- ReCl6 (space group R-3): r2SCAN+rVV10 plasma frequency 1.24 eV, rms Fermi velocity 1.69 ×10⁵ m/s, resistivity times mean free path 57.2 ×10⁻¹⁶ Ω m², lowest plasma frequency 1.17 eV, highest plasma frequency 1.35 eV, resistivity times mean free path along best axis 46.4 ×10⁻¹⁶ Ω m²
- Fe3GaAl (space group R-3m): r²SCAN plasma frequency 3.87 eV, rms Fermi velocity 4.06 ×10⁵ m/s, resistivity times mean free path 16.0 ×10⁻¹⁶ Ω m², lowest plasma frequency 3.33 eV, highest plasma frequency 4.78 eV, resistivity times mean free path along best axis 11.2 ×10⁻¹⁶ Ω m²
- Pd3BiTe (space group P2/m): r²SCAN plasma frequency 3.96 eV, rms Fermi velocity 4.76 ×10⁵ m/s, resistivity times mean free path 16.1 ×10⁻¹⁶ Ω m², lowest plasma frequency 3.49 eV, highest plasma frequency 4.48 eV, resistivity times mean free path along best axis 12.6 ×10⁻¹⁶ Ω m²
- In3S4 (space group Fd-3m): r²SCAN plasma frequency 3.55 eV, rms Fermi velocity 6.04 ×10⁵ m/s, resistivity times mean free path 23.8 ×10⁻¹⁶ Ω m²